In experiments on Ni2B (tetragonal, I4/mcm), the formation enthalpy is -63.8 kJ/mol (298 K). HSE06 gives dinickel boride (Pnma) (remark: doubtful: it includes the strain energy of another functional's geometry) a formation energy of -0.2 eV per atom.
PBEsol predicts that MgCdZnSe<sub>2</sub>S (C2) has a formation energy of -0.8 eV per atom.
LDA predicts that Mg6S4TeSe (P1) (remark: doubtful: it includes the strain energy of another functional's geometry) has a formation energy of -1.4 eV per atom.
MS-B86bl predicts that Sr<sub>2</sub>CuSi (R3m) (remark: doubtful: it includes the strain energy of another functional's geometry) has a formation energy of -0.3 eV per atom.
LDA predicts that BaSiTe<sub>3</sub> (P-1) (remark: doubtful: it includes the strain energy of another functional's geometry) has a formation energy of -0.7 eV per atom.
HSE06 predicts that Ga4Al6P2Sb3As5 (C2) has a formation energy of -0.5 eV per atom.
r2SCAN gives tristrontium dibismuthide (P-3m1) a formation energy of -1.1 eV per atom.
mBEEF predicts that a nanosheet of PbGe<sub>2</sub>Br<sub>6</sub> (C2/m) (1 layer thick) (remark: doubtful: it includes the strain energy of another functional's geometry) has a formation energy of -0.7 eV per atom.